DFT results

At the r²SCAN with semicore states level, a Ga atom (bonded to 5 O at 1.83 to 2.25 Å) in low-density amorphous InGaZnO4 (4.75 g/cm³) (defect-free, melt-quenched sample 7) (remark: such values missed their lab check; a learned potential made the glass) shows a NQCC C_Q for Ga-71 of -20.3 MHz.